Calculations on strontium scandate [Cmcm] with r2SCAN yield a self-trapped hole (STH) binding energy of 0.64 eV and a self-trapped hole level depth of 1.75 eV.